tungsten carbide [P6̄m2], randomly distributed Cl_C substitutional defects, C-site fraction 24%, overall site fraction 11.8/100
functional: PBEsol
theoretical density: 14.8 g/cm3
ΔV/V_0 vs. the defect-free crystal with equal site count (uncertainty ≥ 0.5 percentage points): 10.0 %

wurtzite-structure GaN containing 25 at.% magnesium and 25 at.% germanium relative to total cations, fully relaxed Ga₂₄Mg₁₂Ge₁₂N₄₈ supercell, one special quasi-random structure
functional: r2SCAN+rVV10
calculated density: 5.257 g/cm3
effective polar optical phonon frequency in the plane normal to c: 541 1/cm
effective polar optical phonon frequency parallel to the c axis: 522 1/cm

polar o-phase of ZrO₂ (Pca2₁), (011) layer biaxially strained by -3%
functional: r2SCAN+rVV10
calculated density: 6.231 g/cm3
effective IR-active phonon frequency: 318 1/cm

C-substituted HfO₂ (monoclinic, P21/c) with a C cation fraction of 12.5%, fully relaxed Hf₂₈C₄O₆₄ supercell, one special quasi-random structure
functional: r2SCAN+rVV10
calculated density: 9.138 g/cm3
effective IR-active phonon frequency: 357 1/cm

wurtzite-structure AlN containing 16.7 at.% calcium and 16.7 at.% zirconium relative to total cations, (0001) film, ε_xx = ε_yy = +1%, single SQS cell (Al₃₂Ca₈Zr₈N₄₈)
functional: r2SCAN+rVV10
calculated density: 3.641 g/cm3
effective polar optical phonon frequency in the plane normal to c: 546 1/cm
effective polar optical phonon frequency parallel to the c axis: 451 1/cm

wurtzite Al₀.₇₅Sc₀.₂₅N with 8.33% Lu on the cation sublattice, fully relaxed Al₃₂Sc₁₂Lu₄N₄₈ supercell, one special quasi-random structure
functional: r2SCAN+rVV10
calculated density: 4.119 g/cm3
effective polar optical phonon frequency in the plane normal to c: 605 1/cm
effective polar optical phonon frequency parallel to the c axis: 485 1/cm

polar orthorhombic (Pca21) HfO2 with Al on 18.8% of the cation sites and compensating vacancies on 4.69% of the O sites, stress-free, one quasi-random Hf26Al6O61 cell
functional: r2SCAN+rVV10
remark: the polar phase is strongly distorted
calculated density: 9.278 g/cm3
effective IR-active phonon frequency: 265 1/cm

PdAl [P2₁3], randomly distributed Al_Pd substitutional defects, Pd-site fraction 12%, overall site fraction 6.2/100
functional: PBEsol
theoretical density: 7.06 g/cm3
ΔV/V_0 vs. the defect-free crystal with equal site count (uncertainty ≥ 0.5 percentage points): 1.9 %

trimolybdenum silicide [Pm3̄n], randomly distributed Si vacancies, Si-site fraction 25%, overall site fraction 6.2/100
functional: PBEsol
theoretical density: 9.18 g/cm3
ΔV/V_0 vs. the defect-free crystal with equal site count (uncertainty ≥ 0.5 percentage points): -2.1 %

wurtzite-structure GaN containing 8.33 at.% magnesium and 8.33 at.% tin relative to total cations, fully relaxed Ga₄₀Mg₄Sn₄N₄₈ supercell, one special quasi-random structure
functional: r2SCAN+rVV10
calculated density: 5.958 g/cm3
effective polar optical phonon frequency in the plane normal to c: 540 1/cm
effective polar optical phonon frequency parallel to the c axis: 508 1/cm

solid Zr(C12H17)(C7H7) (C12H17 has SMILES C=C[CH-]C1=CCC2CC1C2(C)C, C7H7 has SMILES C1=CC=C[CH-]C=C1), molecular crystal, space group P212121, 4 formula units per primitive cell, an ordered model of a disordered crystal
functional: rev-vdW-DF2
crystal density: 1.477 g/cm3
shortest unit-cell edge: 10.456 angstrom
lattice constant along the cell axis of intermediate length: 10.861 angstrom
length of the longest crystallographic axis: 13.611 angstrom

P42/nmc tetragonal HfO₂, Cd on 3.12% of cation sites, compensating O vacancies on 1.56% of O sites, fully relaxed Hf₃₁CdO₆₃ supercell, one special quasi-random structure
functional: r2SCAN+rVV10
calculated density: 10.431 g/cm3

non-crystalline TiB₂, NM calculation
functional: RPBE on rescaled r2SCAN cells
remark: not checked against measurements; a learned potential made the glass
ρ_m: 4.07 g/cm3

wurtzite Al₀.₆₇Sc₀.₃₃N with Ca on 2.08% of the cation sites and O on 2.08% of the anion sites, fully relaxed Al₃₁Sc₁₆CaN₄₇O supercell, one special quasi-random structure
functional: r2SCAN+rVV10
calculated density: 3.385 g/cm3
effective polar optical phonon frequency in the plane normal to c: 607 1/cm
effective polar optical phonon frequency parallel to the c axis: 478 1/cm

solid Sn(C5H8NS2)(Me)2Cl (C5H8NS2 has SMILES S=C([S-])N1CCCC1), molecular crystal, space group P1̄, Z = 2 in the primitive cell
functional: rev-vdW-DF2
crystal density: 1.881 g/cm3
wavenumber of the softest optical mode at Γ: 38 1/cm

Sr-doped monoclinic ZrO₂ (P21/c) with Sr on 6.25% of cation sites and charge-compensating vacancies on 3.12% of O sites, 0% biaxial strain relative to the polar phase's (001) plane, lowest-energy orientation for this phase, one Zr₃₀Sr₂O₆₂ SQS cell
functional: r2SCAN+rVV10
calculated density: 5.739 g/cm3
effective IR-active phonon frequency: 336 1/cm

solid Ni(tmeda)(C8H4F3O2S)2 (C8H4F3O2S has SMILES O=C(C=C([O-])C(F)(F)F)c1cccs1), molecular crystal, space group P21/c, Z = 4 in the primitive cell
functional: rev-vdW-DF2
crystal density: 1.575 g/cm3
unit cell dimension along the unique axis: 15.102 angstrom

m-ZrO₂ (P21/c) with Ge on 12.5% of cation sites, dopants filling adjacent cation planes in turn normal to the polar-phase b axis, fully relaxed Zr₂₈Ge₄O₆₄ supercell
functional: r2SCAN+rVV10
remark: the monoclinic phase is strongly distorted
calculated density: 5.818 g/cm3
effective IR-active phonon frequency: 349 1/cm

P42/nmc tetragonal ZrO₂, La on 6.25% of cation sites, compensating O vacancies on 1.56% of O sites, 0% biaxial strain relative to the polar phase's (001) plane, lowest-energy orientation for this phase, one Zr₃₀La₂O₆₃ SQS cell
functional: r2SCAN+rVV10
calculated density: 6.052 g/cm3
effective IR-active phonon frequency: 185 1/cm

Ti-substituted HfO₂ (monoclinic, P21/c) with a Ti cation fraction of 6.25%, -2% biaxial strain relative to the polar phase's (111) plane, lowest-energy orientation for this phase, one Hf₃₀Ti₂O₆₄ SQS cell
functional: r2SCAN+rVV10
remark: the monoclinic phase is strongly distorted
calculated density: 9.916 g/cm3
effective IR-active phonon frequency: 312 1/cm

non-crystalline TiSi, NM calculation
functional: RPBE on rescaled r2SCAN cells
remark: not checked against measurements; a learned potential made the glass
ρ_m: 4.07 g/cm3

Al₅W [P6₃22], disorder due to antisite defects, chemical long-range order 0.74 on a scale from 0 for random to 1 for ordered
functional: PBEsol
theoretical density: 5.76 g/cm3
ΔV/V_0 vs. the defect-free crystal with equal site count (uncertainty ≥ 0.5 percentage points): 1.3 %

tungsten [Im3̄m], B atoms randomly occupying interstitial sites, 12.0 defects per 100 lattice sites
functional: PBEsol
theoretical density: 18.5 g/cm3
ΔV/V_0 vs. the defect-free crystal with equal site count (uncertainty ≥ 0.5 percentage points): 7.1 %

solid Mo(C5Me5)(NtBu)Cl2, molecular P212121 phase with a 4-formula-unit primitive cell
functional: rev-vdW-DF2
crystal density: 1.448 g/cm3
shortest unit-cell edge: 8.557 angstrom
lattice constant along the cell axis of intermediate length: 11.801 angstrom
length of the longest crystallographic axis: 16.954 angstrom

cation-deficient wurtzite ZnO with 2.08% of cation sites vacant to compensate La on 4.17% of cation sites, fully relaxed Zn₄₅La₂O₄₈ supercell, one special quasi-random structure
functional: r2SCAN+rVV10
calculated density: 5.811 g/cm3
effective polar optical phonon frequency in the plane normal to c: 329 1/cm
effective polar optical phonon frequency parallel to the c axis: 345 1/cm

rhodium aluminide [Pm3̄m], O atoms randomly occupying interstitial sites, 11.8 defects per 100 lattice sites
functional: PBEsol
remark: not fully relaxed
theoretical density: 7.71 g/cm3
ΔV/V_0 vs. the defect-free crystal with equal site count (uncertainty ≥ 0.5 percentage points): 9.7 %

non-crystalline Ru₃₇Ta₃₇N₂₆, NM calculation
functional: r2SCAN
remark: not checked against measurements; a learned potential made the glass
ρ_m: 13.24 g/cm3
density of states at the Fermi level: 0.48 states/(eV atom)

tetragonal Hf₀.₇₅Zr₀.₂₅O₂ (P42/nmc) whose O sites are 3.12% vacant, uncompensated, fully relaxed Hf₂₄Zr₈O₆₂ supercell, one special quasi-random structure
functional: r2SCAN+rVV10
calculated density: 9.451 g/cm3
effective IR-active phonon frequency: 162 1/cm

wurtzite ZnO with 4.17% Cd on the cation sublattice, fully relaxed Zn₄₆Cd₂O₄₈ supercell, one special quasi-random structure
functional: r2SCAN+rVV10
calculated density: 5.835 g/cm3
effective polar optical phonon frequency in the plane normal to c: 402 1/cm
effective polar optical phonon frequency parallel to the c axis: 380 1/cm

titanium aluminide [P4/mmm], disorder due to antisite defects, chemical long-range order 0.00 on a scale from 0 for random to 1 for ordered
functional: PBEsol
theoretical density: 3.87 g/cm3
ΔV/V_0 vs. the defect-free crystal with equal site count (uncertainty ≥ 0.5 percentage points): 1.8 %

solid Ni(C8H17N4)2 (C8H17N4 has SMILES CN(C)N=CC=N[N-]C(C)(C)C), molecular crystal, space group P1̄, Z = 2 in the primitive cell
functional: rev-vdW-DF2
crystal density: 1.324 g/cm3

wurtzite AlN with B on 8.33% of the cation sites, (0001) film at +3% biaxial strain, one quasi-random Al44B4N48 cell
functional: r2SCAN+rVV10
calculated density: 3.175 g/cm3
effective polar optical phonon frequency in the plane normal to c: 606 1/cm
effective polar optical phonon frequency parallel to the c axis: 589 1/cm